ZnAlSbTe [R3m]
functional: r²SCAN
V/N: 29 Å3/atom

BaCu2GeS4 (10-14) [P3121]
functional: r²SCAN
γ_surf: 0.6 J m-2

La4Ga2O9 [P21/c]
functional: DD-r2SCANH with spin-orbit coupling
difference between the lowest direct and fundamental band gaps (E_dir − E_g) in DD-r2SCANH: 0.00 eV

Sr16GeV7O32 [P-1]
functional: r2SCAN+U
bulk modulus B_0: 133 GPa

La2Zr3Ge4 [P21/c]
functional: r²SCAN
bulk modulus B_0: 96 GPa

Ag18Bi5WSe18 [P3]
functional: r2SCAN+rVV10
ΔE_f: -0.1 eV atom⁻¹

In2SbSe [I41/amd]
functional: r2SCAN+rVV10
bulk modulus B_0: 61 GPa

MgAl2SiN4 [Pmn21]
functional: HSE
theoretical band gap: 5.7 eV